Calculated properties

r²SCAN run on Ag6InSn (P-6m2), neutral antisite Sn on the Ag sublattice (site 1 of 2), 24 atoms per supercell finished: average outward breathing displacement of the defect's nearest neighbours = 0.053 Å, maximum host-atom displacement Δr_max = 0.109 Å
HSE06 run on As5Cd4P3 (P1) finished: crystallographic density Dx = 4.871 g/cm3, mean nearest-neighbour distance = 2.404 Å, a-axis length = 5.444 Å, lattice parameter b = 5.598 Å, length of lattice vector c = 10.26 Å, mean P–neighbor distance (2 nearest neighbors) = 2.311 Å
MGGAC run on MoS3SeV (Pmm2), P replacing S (site 2 of 3), substitution level 1/12 finished: N(E) within ~0.4 eV of EF = 0.410 states/eV per atom
LDA run on Pb8Pd7 (P2/m) finished: N(E) within ~0.4 eV of EF = 0.490 states/eV per atom
rev-vdW-DF2 run on Bi3Ge4S4SbTe6 (Cm) finished: E_f = -0.18 eV per atom
HSE06 run on β-cristobalite O2Si (I-42d) finished: optical transition energy (median) = 15.82 eV
HSE06 run on hexagonal OZr, Pt replacing Zr (3-fold site), dopant: Pt, 16.7% finished: N(E) within ~0.4 eV of EF = 0.150 states/eV per atom
r²SCAN run on CdPbSTe (R3m), (11-20)-oriented surface, film 4.2 angstroms in thickness finished: theoretical VBM–CBM gap = 2.06 eV
MS2 run on InCuGa2O4 (P-6m2), (11-20) surface, 4.5 Å film (remark: doubtful: it includes the strain energy of another functional's geometry) finished: surface energy γ = 1.39 J/m^2
HSE06 run on LaRh2Zn5 (Immm), (010)-oriented surface, film 11.2 angstroms in thickness (remark: doubtful) finished: N(E) within ~0.2 eV of EF = 0.348 states/eV per atom
PET-OMAD-S+D3(BJ) (machine-learned potential) run on Ba2BiI (R-3m), Ca substituting for Ba, 1 in 14 finished: substitutional energy = 0.35 eV
PBEsol+D3(BJ) run on O4SeSr (P21/c), (001)-oriented surface, film 3.5 angstroms in thickness finished: electron affinity (EA) = 2.86 eV